DFT results

compound & space group & method & result \\
\hline
AuCu4Pd4 & I4/mmm & r2SCAN & absolute value of the nuclear quadrupole coupling constant of copper 6.25 MHz; highest nuclear quadrupole resonance frequency of copper 3.21 MHz \\
Fe2Er2Si2C & C2/m & r2SCAN & DOS at the Fermi level 0.34 per eV per atom \\
Ce4AmO10 & I4/mmm & r2SCAN & Am–O nearest-neighbor distance 2.34 Å; Ce–O nearest-neighbor distance 2.35 Å \\
Ni3La4Sb8 & I-42m & r²SCAN+rVV10 & unscreened plasma energy of the conduction electrons 3.04 eV; minimum unscreened ħω_p over polarizations 1.19 eV; lowest plasmon energy 14.49 eV; solar absorptance of an opaque sample 44 %; daylight transmittance of a 10 nm film 40 %; bandwidth of hyperbolic dispersion 0.00 eV \\
CuNi2O4 & Fd-3m & r²SCAN+U & EFG tensor eigenvalue Vzz for Cu 0.00 ×10²¹ V/m²; EFG tensor eigenvalue Vzz for Ni 0.02 ×10²¹ V/m²; EFG tensor eigenvalue Vzz for O 1.90 ×10²¹ V/m²; EFG asymmetry (O) 0.00; absolute value of the nuclear quadrupole coupling constant of oxygen 1.18 MHz; highest nuclear quadrupole resonance frequency of oxygen 0.353 MHz \\
GaRhZr & Pnma & r2SCAN & Ga 4p orbital occupancy per atom 2.4; normalized first moment of the occupied Ga 4p projected density of states about EF -2.86 eV \\
BaNiGa & P213 & r2SCAN & absolute value of the nuclear quadrupole coupling constant of nickel 13.4 MHz; highest nuclear quadrupole resonance frequency of nickel 6.71 MHz; EFG tensor eigenvalue Vzz for Ga 9.99 ×10²¹ V/m²; EFG asymmetry (Ga) 0.00; absolute value of the nuclear quadrupole coupling constant of gallium 41.3 MHz; highest nuclear quadrupole resonance frequency of gallium 20.6 MHz \\
Au2Ca3Si3 & Cmcm & r2SCAN & C_abs/V of a small sphere in water (400–700 nm) 18 μm²/μm³; C_abs/V of a small sphere in water (700–1350 nm) 7.5 μm²/μm³ \\
Ba2Pd & Pnma & r2SCAN & real dielectric function ε1(633 nm) 0.72; ε″(633 nm) 7.6 \\
Ir3Cr & P63/mmc & r2SCAN & D(EF) with spin-orbit interaction 0.71 per eV per atom; cohesive energy Ec including the spin-orbit interaction 5.87 eV atom⁻¹ \\
GaPtPd2 & P4/mbm & r2SCAN & CIE L* 82; a* value -1; b* 2; chroma C* 2 \\
RhNi2Cr & P4/mmm & r2SCAN & bandwidth of hyperbolic dispersion 0.00 eV; mean imaginary dielectric constant ε₂ due to interband transitions at wavelengths of 800 to 2500 nm 43 \\
Ag2PdMg3 & P4/mmm & r2SCAN & Pd 4d orbital occupancy per atom 9.7; normalized first moment of the occupied Pd 4d projected density of states about EF -3.13 eV; Ag 4d orbital occupancy per atom 9.9; normalized first moment of the occupied Ag 4d projected density of states about EF -5.36 eV \\
WTiAgO6 & C2/c & r2SCAN & band-gap shift per unit pressure 6.7 meV/GPa; calculated volume deformation potential of the band gap aV -0.58 eV; logarithmic derivative of the magnetic moment with respect to volume 0.21; bulk modulus 86.7 GPa \\
C5H4BF3N2O3 & Pca21 & r²SCAN+rVV10 & C 2p orbital occupancy per atom 2.7; occupied C 2p band center relative to the valence band maximum -4.14 eV; H 1s orbital occupancy per atom 0.7; occupied H 1s band center relative to the valence band maximum -5.13 eV; B 2p orbital occupancy per atom 0.8; occupied B 2p band center relative to the valence band maximum -5.31 eV \\
CuBiP2Se6 & R-3 & r²SCAN+rVV10 shifted to the HSE06 gap & calculated onset–gap separation (E_onset − E_gap) 0.29 eV; direct absorption onset at α = 10 μm⁻¹ 2.59 eV; direct absorption coefficient at 589 nm 0.00 per μm; ideal solar cell efficiency η (thickness L = 0.5 μm, direct absorption) 15.2 % \\